The band of the C-H stretch of CH bonded to two C and Ru (5 modes per cell) at the reacting site after the step O-H* + RuCp2 → O-Ru(C5H5)* + CpH on α-cristobalite SiO2(101) surface with 4.9 single silanol groups per nm² (1.6 nm² cell) was studied in PBEsol (remark: the product may have lower forms), where its mean length of the stretching bonds equals 1.092 Å.